Calculated properties

Task: estimate the PBEsol result for In substituting for Hg (In_Hg) in HgGeF6 (#148) (sublattice concentration 1/4) (remark: doubtful).
Answer: M_tot per cell 0.236 μB and largest local magnetic moment (spin contribution) 0.017 μB

Q: What does PBEsol give for Fe substituting for Co (Fe_Co) in LaCoN3 (#12) (Fe doping level: 25%)?
A: The M_tot per cell is 1 μB and the largest local magnetic moment (spin contribution) is 0.774 μB.

Q: What does HSE06 give for a neutral native Tl interstitial (Tl_i) in ThTl2F6 (#189) (periodic cell with 27 atoms) (remark: doubtful: the run may have ended in a false, metastable or unconverged electronic or spin state)?
A: The M_tot per cell is 0.000 μB and the largest local magnetic moment (spin contribution) is 0.000 μB.

Task: estimate the r2SCAN result for La substituting for Sr (La_Sr) (15-fold site) in Sr2GeO4 (#40) (sublattice concentration 1/8).
Answer: M_tot per cell 1 μB and largest local magnetic moment (spin contribution) 0.173 μB

Task: estimate the PBEsol result for K substituting for Ba (K_Ba) in Ba2V2O7 (#12) (sublattice concentration 1/6).
Answer: M_tot per cell 1 μB and largest local magnetic moment (spin contribution) 0.069 μB

Q: What does r2SCAN give for Ag substituting for Mg (Ag_Mg) in MgHgSi2P4 (#82) (sublattice concentration 1/8)?
A: The M_tot per cell is 1 μB and the largest local magnetic moment (spin contribution) is 0.123 μB.

Task: estimate the r²SCAN+rVV10 result for N substituting for O (site 5 of 5) in Li4TeO5 (P-1) (1 in 20).
Answer: M_tot per cell 1 μB and largest local magnetic moment (spin contribution) 0.685 μB

Q: What does MS0 give for Te substituting for P in a sheet of LiAlP2S6 (1 in 8)?
A: The M_tot per cell is 1 μB and the largest local magnetic moment (spin contribution) is 0.289 μB.

Task: estimate the mBJ result for Fe substituting for Sn (Fe_Sn) (3-fold site) in Sn3O4 (#14) (sublattice concentration 1/12).
Answer: M_tot per cell 4 μB and largest local magnetic moment (spin contribution) 3.579 μB

Task: estimate the r2SCAN result for Ti substituting for Ga (Ti_Ga) (site 2 of 2) in Ag2CdZn3Ga2S8 (#1) (sublattice concentration 1/4).
Answer: M_tot per cell 1 μB and largest local magnetic moment (spin contribution) 0.806 μB

Task: estimate the rMS-RPBEl result for a neutral Ni vacancy (site 4 of 4) in NiTeO2 (P1) (32-atom cell).
Answer: M_tot per cell 2 μB and largest local magnetic moment (spin contribution) 1.389 μB

Q: What does r²SCAN+rVV10 give for a neutral Al-site vacancy (V_Al) (site 6 of 7) in Al7P6As (#160) (periodic cell with 56 atoms) (remark: doubtful: the moment doesn't fit the electron count, so bands are partly filled on this k-mesh)?
A: The M_tot per cell is 1.222 μB and the largest local magnetic moment (spin contribution) is 0.387 μB.